DFT results

Calculations on the (010) surface of Mg3GeS4 (Cmmm) with r2SCAN+rVV10 yield an E_surf of 0.6 J m⁻².
With r²SCAN, we obtain for Zr₁₅SbO₇N₁₇ (P1) a shear elastic modulus of 99 GPa and a Young modulus of 257 GPa.
Calculations on Ru₂ZrAl(331) surface (Fm3̄m) with r²SCAN yield an E_surf of 2.4 J m⁻².
Calculations on Al₄Nb₃O₁₄ (P1̄) with r²SCAN yield a crystal density of 4.75 g/cc, an energy above the lowest-energy combination of other phases of 97 meV/atom and a cohesive energy of 6.44 eV atom⁻¹.
Calculations on LiGdHg₁₄Be₄Se₂₀ (P1) with r2SCAN+rVV10 (remark: the magnetic order is undecided) yield a magnetization M of 0.2 μ_B/atom.
Calculations on Zr₇TiNi₈BAs₇ (Pm) with GGA-PBEsol yield a compression modulus of 178 GPa.
Calculations on Ag4Mg8ZnAl3Te16 (Pm) with r²SCAN yield a cell volume per atom of 32 A^3/atom.
With r²SCAN, we obtain for the (210) surface of HfCoP (Pnma) (no spin) a workfunction of 4.0 eV.